DFT results

Formula  Space group  Case  Theory  Result
D019 Ti3In  P63/mmc  -  HSE03  average DOS within approximately ±0.4 eV of the Fermi level 0.811 states/eV per atom
RuCd2  I4/mcm  on the lattice of RuSn2  r2SCAN+D3(BJ)  average DOS within approximately ±0.4 eV of the Fermi level 0.682 states/eV per atom
ScHf2Zr2  C2/m, No. 12  -  DFT-PBEsol  average DOS within approximately ±0.4 eV of the Fermi level 1.387 states/eV per atom; arithmetic mean of the Voigt and Reuss shear moduli 38.68 GPa; Young's modulus (Voigt–Reuss–Hill average) 101.7 GPa; highest phonon frequency at q = 0 for the cell used in the calculation 200.7 1/cm; mixing enthalpy with respect to I4/m ScZr4 and I4/m ScHf4 -0.625 meV atom⁻¹; Hill-averaged Poisson ratio 0.314
NbVN2  Pmm2  3 + 3 superlattice  hybrid DFT (HSE06)  average DOS within approximately ±0.4 eV of the Fermi level 0.090 states/eV per atom
GaB2  P6/mmm, No. 191  -  DFT-PBEsol  average DOS within approximately ±0.4 eV of the Fermi level 0.163 states/eV per atom; highest phonon frequency at q = 0 for the cell used in the calculation 891.3 1/cm
Ti4Ta4SiGe3  Amm2  -1.2% biaxial strain in the (100) plane  hybrid DFT (HSE06)  average DOS within approximately ±0.4 eV of the Fermi level 0.422 states/eV per atom; strain-induced change in total energy 6.146 meV atom⁻¹; mean in-plane stress σ∥ (positive = tensile) -5.083 GPa
312 MAX phase Ti3C2Ge  -  -  mBEEF  average DOS within approximately ±0.4 eV of the Fermi level 0.307 states/eV per atom
Ca6Ni2PdIn3  Cmmm  -  DFT (r2SCAN)  average DOS within approximately ±0.4 eV of the Fermi level 0.578 states/eV per atom; highest phonon frequency at q = 0 for the cell used in the calculation 208.7 1/cm; mixing enthalpy with respect to P4/mmm Ca2PdIn and P4/mmm Ca2NiIn 2.630 meV atom⁻¹
Hf3ZrGe4  Cm  -  DFT-PBEsol  average DOS within approximately ±0.4 eV of the Fermi level 0.350 states/eV per atom; highest phonon frequency at q = 0 for the cell used in the calculation 268.4 1/cm; mixing enthalpy with respect to Cmcm ZrGe and Cmcm HfGe 0.138 meV atom⁻¹
Ga4Al3NSb6  R3m, No. 160  -  TASK  average DOS within approximately ±0.4 eV of the Fermi level 0.047 states/eV per atom
W2Ni  I4/mcm, No. 140  -  HISS  average DOS within approximately ±0.4 eV of the Fermi level 0.612 states/eV per atom
Ba4Mg2PdAuSn4  Imm2  -  HSE12s  average DOS within approximately ±0.4 eV of the Fermi level 0.693 states/eV per atom
Nb2W  P-3m1  -  AM05  average DOS within approximately ±0.4 eV of the Fermi level 0.952 states/eV per atom
IrPt4  I4/m, No. 87  -  DFT (r2SCAN)  average DOS within approximately ±0.4 eV of the Fermi level 1.334 states/eV per atom
Sc4ZrHg  P4/mmm  -  DFT (LDA)  average DOS within approximately ±0.4 eV of the Fermi level 1.463 states/eV per atom
Nb5RuCN5  P3m1, No. 156  -  hybrid DFT (HSE06)  average DOS within approximately ±0.4 eV of the Fermi level 0.415 states/eV per atom